PBEsol run on AgAs2CdLa (P3m1, #156), lattice parameters set to LaAgCdP2 values (remark: doubtful) finished: static k value = 25.5
LDA run on rock-salt silver bromide finished: static k value = 12.9 [experiment: static permittivity 13.1 (at 2 MHz)]
r2SCAN+D3(BJ) run on FH3K2Mg (Immm, #71), -1% isotropic strain within the (001) plane finished: static k value = 6.5
PBEsol run on AlInP2 (P-4m2, #115), -1.5% isotropic strain within the (100) plane (remark: doubtful) finished: static k value = 11.9
r2SCAN+D3(BJ)-ATM run on thortveitite (Sc2Si2O7) (C2/m), +3% biaxial strain in the (100) plane, other dimensions held finished: static k value = 10.9
PBEsol+U run on CdGaNaO4Zn (I-4, #82) finished: static k value = 8.5
r2SCAN run on AgOTe (P1, #1), -1% isotropic strain within the (001) plane finished: static k value = 14.7
PBEsol run on CsLiO2Zn (P3m1, #156) finished: static k value = 13.3
r2SCAN run on CsH4K3O4 (P1, #1) finished: static k value = 9.7
GAM run on Ag3KSe4Sn (P-43m, #215) (remark: doubtful) finished: static k value = 9.9
r2SCAN run on yttrium niobate (YNbO4) (P2/c, #13) finished: static k value = 16.6
PBEsol run on Cu2ScAlS3Se (P1) finished: static k value = 11.6